DFT results

With r²SCAN+rVV10, averaged at 300 K, we obtain for CaMgTe₂ (R3̄m, rhombohedral) a mean hole effective mass m_h* of 0.57 mₑ.

With r²SCAN+rVV10, averaged at 300 K, we obtain for BiTe₂Br₄ (P1̄, triclinic) a mean hole effective mass m_h* of 4.12 mₑ.

With a calculation of effective masses (r²SCAN on HSE06's structure, without spin-orbit coupling), we obtain for CuAlSn2P4 (I-42m) a mean hole effective mass m_h* of 0.52 mₑ, a m*_DOS,e of 0.30 mₑ, a minimum directional electron effective mass of 0.18 mₑ, an electron effective mass in the heaviest direction of 0.20 mₑ, an energy separation to the next conduction band at the CBM of 1.60 eV and a hole DOS mass of 1.49 mₑ.

Calculations on FeGa₂Te₄ (I4̄, tetragonal) with r²SCAN+rVV10, averaged at 300 K yield a mean hole effective mass m_h* of 3.26 mₑ.

Calculations on InSb₂S₄Cl (C2/m, monoclinic) with r²SCAN+rVV10, averaged at 300 K yield a mean hole effective mass m_h* of 1.31 mₑ.

Calculations on Sr3CdTa2O9 (P-3m1) with r²SCAN, averaged at 300 K yield a mean hole effective mass m_h* of 0.88 mₑ.

With r²SCAN+rVV10, averaged at 300 K, we obtain for PdGeS₃ (Pmma, orthorhombic) a mean hole effective mass m_h* of 0.78 mₑ.

Calculations on Tl₃I₂Br (Cmmm, orthorhombic) with r²SCAN+rVV10, averaged at 300 K yield a mean hole effective mass m_h* of 0.44 mₑ.

Calculations on ZnSc₂S₄ thiospinel with r²SCAN, averaged at 300 K yield a mean hole effective mass m_h* of 0.79 mₑ.

With a calculation of effective masses (r²SCAN on HSE06's structure, without spin-orbit coupling), we obtain for Li₂BaGeO₄ (I4̄2m, tetragonal) a mean hole effective mass m_h* of 1.51 mₑ, a m*_DOS,e of 0.48 mₑ, a minimum directional electron effective mass of 0.45 mₑ, an electron effective mass in the heaviest direction of 0.50 mₑ, an energy separation to the next conduction band at the CBM of 1.44 eV and a hole DOS mass of 6.15 mₑ.

Calculations on FeO₂ (Ima2, orthorhombic) with r²SCAN, averaged at 300 K yield a mean hole effective mass m_h* of 2.373 mₑ.

Calculations on cubic CsSnCl₃ with r²SCAN+rVV10, averaged at 300 K yield a mean hole effective mass m_h* of 0.09 mₑ.

With r²SCAN, averaged at 300 K, we obtain for Sr2CoSeO6 (Fm-3m) a mean hole effective mass m_h* of 5.92 mₑ.

With r²SCAN+rVV10, averaged at 300 K, we obtain for FeAuSe₂ (I4̄2d, tetragonal) a mean hole effective mass m_h* of 0.64 mₑ.

Calculations on GaAlO3 (R3m) with a calculation of effective masses (r²SCAN on HSE06's structure, without spin-orbit coupling) yield a mean hole effective mass m_h* of 1.14 mₑ, a m*_DOS,e of 0.32 mₑ, a minimum directional electron effective mass of 0.30 mₑ, an electron effective mass in the heaviest direction of 0.36 mₑ, an energy separation to the next conduction band at the CBM of 3.88 eV and a hole DOS mass of 1.94 mₑ.

Calculations on Cs₂LuAuI₆ (Fm3̄m, cubic) with r²SCAN+rVV10, averaged at 300 K yield a mean hole effective mass m_h* of 0.62 mₑ.